First-principles data

Calculations on Fe interstitial at the perfect screw dislocation in elemental silicon (Si) (Fd3̄m) (Burgers vector 1/2⟨110⟩, line along ⟨110⟩, core structure: glide set, reconstructed with a double period, one defect per 15.4 Å of line) with HSE06 on r2SCAN geometries (remark: the same calculation in r2SCAN missed its lab check) yield a dislocation binding energy with the Fermi level at the middle of the band gap, positive if attractive, defect charge +1 in the bulk and 0 at the dislocation core of 0.25 eV and a binding energy to the dislocation in charge state 0 (positive = attractive) of 0.42 eV.
Calculations on Ge substituting for Ga at a mixed (a+c) threading dislocation in gallium mononitride (GaN) (P6₃mc) (Burgers vector b = 1/3⟨11-23⟩, ξ ∥ [0001], glide plane (11̄00), most stable core structure found, defect spacing of 10.4 Å along the dislocation line) with DFT (r2SCAN) (remark: this method missed its lab check in Si; may not be converged with the cell's size; the clean core glided as it trapped holes) yield a binding energy to the dislocation (positive = attractive) at a Fermi level 0.5 eV above the VBM of 0.69 eV and a binding energy to the dislocation (positive = attractive) at a Fermi level 1.99 eV above the VBM of 0.89 eV.
With HSE06 on r2SCAN geometries, we obtain for H interstitial at the Ga-core 30° Shockley partial dislocation in gallium monoarsenide (GaAs) (F4̄3m) (Burgers vector 1/6⟨112⟩, line along ⟨110⟩, glide plane (111), core structure: glide set, with its core atoms paired along the line, one defect per 16.0 Å of line) (remark: the same calculation in r2SCAN missed its lab check in Si; includes the potential of a charged line, which depends on the cell) a binding energy to the dislocation in charge state +1 (positive = attractive) of 1.59 eV.
With DFT (r2SCAN), we obtain for copper replacing germanium at the Shockley partial of 90° character in germanium (Ge) (Fd3̄m) (Burgers vector 1/6⟨112⟩, line along ⟨110⟩, glide plane (111), core structure: glide set, with the double-period reconstruction, one defect per 16.1 Å of line) (remark: this method missed its lab check in Si) a dislocation binding energy with the Fermi level at the middle of the band gap, positive if attractive, defect charge -2 in the bulk and -1 at the dislocation core of 1.12 eV and a binding energy to the dislocation in charge state -1 (positive = attractive) of 1.04 eV.
With DFT (r2SCAN), we obtain for V on Si's site at the C core of the basal 90° Shockley partial in SiC (P63mc) (4H polytype, Burgers vector 1/3⟨1-100⟩, line along ⟨11-20⟩, glide plane (0001), core structure: glide set, with the double-period reconstruction, one defect per 12.3 Å of line) (remark: this method missed its lab check in Si) a binding energy to the dislocation (positive = attractive) at a Fermi level 0.48 eV above the VBM of 0.58 eV and a binding energy to the dislocation (positive = attractive) at a Fermi level 2.4 eV above the VBM of 1.04 eV.
Calculations on Bi on Rh's site at the 1/2⟨110⟩ 60° dislocation in Rh (Fm-3m) (Burgers vector 1/2⟨110⟩, line along ⟨110⟩, glide plane (111), one defect per 8.0 Å of line) with r2SCAN on PBEsol geometries (remark: this method missed its lab check in other metals) yield a segregation energy to the dislocation, sign chosen so that positive means attraction of 0.95 eV.
Calculations on S_Ru at the prismatic ⟨a⟩ edge dislocation in elemental ruthenium (Ru) (P6₃/mmc) (b = 1/3⟨11-20⟩, line direction [0001], slip plane (11̄00), one defect per 8.5 Å of dislocation line) with r2SCAN on PBEsol geometries (remark: this method missed its lab check in other metals) yield a segregation energy to the dislocation, sign chosen so that positive means attraction of 2.84 eV.
Calculations on Zr_W at the 1/2⟨111⟩ edge dislocation in wolfram (W) (Im3̄m) (b = 1/2⟨111⟩, ξ ∥ ⟨112⟩, (110) glide plane, defect repeated periodically every 7.7 Å along the line) with r2SCAN on PBEsol geometries (remark: this method missed its lab check) yield a segregation energy to the dislocation, sign chosen so that positive means attraction of 1.40 eV.
Calculations on Zn on Ir's site at the 1/2⟨110⟩ edge dislocation in Ir (Fm-3m) (Burgers vector 1/2⟨110⟩, line along ⟨112⟩, glide plane (111), one defect per 9.4 Å of line) with RPBE on PBEsol geometries (remark: the same calculation in r2SCAN missed its lab check in other metals) yield a segregation energy to the dislocation, sign chosen so that positive means attraction of 0.57 eV.
Calculations on Fe on Mo's site at the 1/2⟨111⟩ edge dislocation in Mo (Im-3m) (Burgers vector 1/2⟨111⟩, line along ⟨112⟩, glide plane (110), one defect per 7.7 Å of line) with DFT-PBEsol (remark: the same calculation in r2SCAN missed its lab check in other metals) yield a segregation energy to the dislocation, sign chosen so that positive means attraction of 1.14 eV.
Calculations on substitutional Sn (Ta site) at the 1/2⟨111⟩ dislocation of screw character in elemental tantalum (Ta) (Im3̄m) (b = 1/2⟨111⟩, ξ ∥ ⟨111⟩, defect repeated periodically every 8.5 Å along the line) with RPBE on PBEsol geometries (remark: the same calculation in r2SCAN missed its lab check) yield a segregation energy to the dislocation, sign chosen so that positive means attraction of 0.14 eV.
Calculations on magnesium replacing aluminum at the 60-degree (1/2)⟨110⟩ dislocation in aluminium (Al) (Fm3̄m) (b = 1/2⟨110⟩, ξ ∥ ⟨110⟩, (111) glide plane, defect repeated periodically every 8.5 Å along the line) with DFT-PBEsol (remark: the same calculation in r2SCAN missed its lab check) yield a segregation energy to the dislocation, sign chosen so that positive means attraction of 0.18 eV.